VTi3C2N2 (space group R3m) | GFN1-xTB (tight binding) | elastic stiffness constant C44: 119.9 GPa | ν_VRH: 0.288
ZnMgGe2O6 (space group R3) | rigid-ion Morse (force field) | elastic stiffness constant C44: 59.94 GPa | highest Γ-point phonon frequency of the simulation cell: 865.0 cm⁻¹ | ν_VRH: 0.295 | polycrystalline longitudinal sound velocity: 7.432 km s⁻¹ | shear sound speed (polycrystalline): 4.004 km s⁻¹ | ΘD (elastic): 621.3 K
Ag3Ca3SbP2 (space group P-62m) | PET-MAD-S 1.6 (machine-learned potential) | elastic stiffness constant C44: 38.34 GPa | highest Γ-point phonon frequency of the simulation cell: 251.5 cm⁻¹ | ν_VRH: 0.255 | polycrystalline longitudinal sound velocity: 4.513 km s⁻¹ | shear sound speed (polycrystalline): 2.587 km s⁻¹ | ΘD (elastic): 307.2 K
AlGaO3 (space group R32) | DFT (PBEsol) | elastic stiffness constant C44: 105.8 GPa | ν_VRH: 0.280 | polycrystalline longitudinal sound velocity: 8.621 km s⁻¹ | shear sound speed (polycrystalline): 4.767 km s⁻¹ | ΘD (elastic): 756.5 K
TiSnSr2O6 (space group P4/mmm) | rigid-ion Morse (force field) | elastic stiffness constant C44: 104.0 GPa
V4NbHf (space group R-3m) | PET-MAD-S 1.6 (machine-learned potential) | elastic stiffness constant C44: 54.70 GPa | highest Γ-point phonon frequency of the simulation cell: 245.7 cm⁻¹
TlErSeTe (space group R3m) | MACE-MPA-0 (machine-learned potential) | elastic stiffness constant C44: 20.41 GPa
GaCrO3 (space group R3c) | MACE-MPA-0 (machine-learned potential) | elastic stiffness constant C44: 81.50 GPa | ν_VRH: 0.316
1T-HfSe2 | PET-OMat-S+D3(BJ) (machine-learned potential) | elastic stiffness constant C44: 16.81 GPa | ν_VRH: 0.209
InAlZnSe4 (space group I-4) | PET-OMat-S+D3(BJ) (machine-learned potential) | elastic stiffness constant C44: 29.55 GPa | highest Γ-point phonon frequency of the simulation cell: 362.2 cm⁻¹ | formation energy referenced to the I-4 phases of ZnIn2Se4 and ZnAl2Se4: -0.774 meV per atom | ν_VRH: 0.263 | polycrystalline longitudinal sound velocity: 3.724 km s⁻¹ | shear sound speed (polycrystalline): 2.112 km s⁻¹
SnHfZn2O6 (space group R3) | DFT (PBEsol) | elastic stiffness constant C44: 76.53 GPa | ν_VRH: 0.313 | polycrystalline longitudinal sound velocity: 6.157 km s⁻¹ | shear sound speed (polycrystalline): 3.211 km s⁻¹ | ΘD (elastic): 475.5 K
Zr12MnNiTe4 (space group P-62m) | PET-OMat-S (machine-learned potential) | elastic stiffness constant C44: 57.10 GPa | highest Γ-point phonon frequency of the simulation cell: 253.5 cm⁻¹ | formation energy referenced to the P-62m phases of Zr6MnTe2 and Zr6NiTe2: -4.200 meV per atom
MoSeTe (space group R3m) | MACE-MPA-0+D3(BJ) (machine-learned potential) | elastic stiffness constant C44: 14.02 GPa | ν_VRH: 0.283
Ga4PAs2Sb (space group P-42m) | PET-OMat-S (machine-learned potential) | elastic stiffness constant C44: 48.12 GPa | ν_VRH: 0.232 | Vickers hardness (empirical model): 5.650 GPa | polycrystalline longitudinal sound velocity: 4.673 km s⁻¹ | shear sound speed (polycrystalline): 2.759 km s⁻¹ | ΘD (elastic): 313.1 K
Ge3Si3N8 (space group R-3m) | SevenNet-0 (machine-learned potential) | elastic stiffness constant C44: 134.8 GPa
Zn5MgO6 (space group P-3m1) | MACE-MPA-0 (machine-learned potential) | elastic stiffness constant C44: 59.00 GPa | ν_VRH: 0.326